DFT results

DFT-r2SCAN gives NiFe8 in P6_3/mmc, No. 194 an average volume per atom of 11.9 Å³ per atom.

r2SCAN+rVV10 gives AlSc2BiTe5 in P6_3/mmc, No. 194 (remark: the magnetic order is undecided) a net magnetization of 0.00 μB/atom.